## rhombohedral Nb6Y6CaO18 [R-3]
HSE06 results
calculated band gap: 2.24 eV

## tetragonal GaGeSe4 [I-42m]
r2SCAN+rVV10 results
calculated band gap: 0.00 eV

## trigonal Rh2Ga4O9 [P-3c1]
HSE06 results
calculated band gap: 3.45 eV

## monoclinic Nd8O9Se3 [P21/m]
HSE06 results
remark: 4f levels left out
calculated band gap: 3.74 eV

## Bi8Al2CrSi9O36 [Pm]
HSE06 results
calculated band gap: 2.71 eV

## chalcopyrite LiInTe2 [I-42d]
HSE06 results
calculated band gap: 2.32 eV
expt.: band gap = 1.46 eV (chalcopyrite)

## BaIr2Al2 [P4/nmm]
HSE06 results
calculated band gap: 0.00 eV

## zincblende lithium fluoride
r2SCAN results
calculated band gap: 8.66 eV
expt.: LiF (Fm-3m): band gap = 13.7 eV (single crystal, optical absorption)

## triclinic Mo3W2In2O10 [P-1]
r2SCAN results
calculated band gap: 0.00 eV

## Tl2Ga2Se3S [C2/c]
DD-r2SCANH with spin-orbit coupling results
calculated band gap: 2.18 eV

## triclinic W7TiNiCa7Sr16O48 [P1]
r2SCANh results
calculated band gap: 1.90 eV

## gamma-germanium nitride
HSE06 results
calculated band gap: 3.42 eV

## Nb2Mo3S8Cl2 [R3m]
HSE06+D3 results
calculated band gap: 0.89 eV

## rhombohedral LaGaO3 [R-3c]
HSE06 results
calculated band gap: 5.50 eV
expt.: LaGaO3 (orthorhombic perovskite, Pnma): band gap = 4.4 eV

## monoclinic W2Cu3K3S7 [P21]
HSE06 results
calculated band gap: 0.37 eV

## trigonal Mg7O7HF [P-3m1]
r2SCAN+rVV10 results
calculated band gap: 5.40 eV

## orthorhombic VBaO3Cl [Pnma]
G0W0 with spin-orbit coupling results
calculated band gap: 4.67 eV

## Y6Ge2RuS14 [P3]
r2SCANh results
calculated band gap: 2.11 eV

## triclinic Al4Zn4Mg4Ag3LiO16 [P1]
HSE06 results
calculated band gap: 2.75 eV

## monoclinic Ge2TeSe [C2/m]
HSE06 results
calculated band gap: 0.00 eV

## hexagonal Al6GaSb7 [P63]
r2SCAN+rVV10 results
calculated band gap: 1.24 eV

## rhombohedral Nb3Ti5B8C4 [R-3m]
r2SCAN results
calculated band gap: 0.00 eV

## Ruddlesden-Popper Ti3Ca4O10
HSE06 results
calculated band gap: 4.03 eV

## orthorhombic MgSi2O5 [Ima2]
HSEsol results
calculated band gap: 6.64 eV

## trigonal Zn2MgAs2 [P-3m1]
HSE06 results
calculated band gap: 0.70 eV

## orthorhombic Sr5Ge2Te2 [Cmce]
HSE06 results
calculated band gap: 1.35 eV

## cubic Be12Zn4Se15 [I-43m]
HSE06 results
calculated band gap: 3.20 eV

## monoclinic AlGaTb2O6 [P21/c]
HSE06 results
remark: 4f levels left out
calculated band gap: 6.86 eV

## Tl2SrTe2 [R-3m]
HSE06 results
calculated band gap: 1.48 eV

## orthorhombic ZrGd2PbO7 [Imma]
HSE06 results
calculated band gap: 3.43 eV

## rocksalt sodium fluoride [Fm-3m]
HSE06 results
calculated band gap: 8.64 eV
expt.: band gap = 11.5 eV (approximate value)

## Na2W2O7 [Cmc21]
r2SCAN results
calculated band gap: 2.65 eV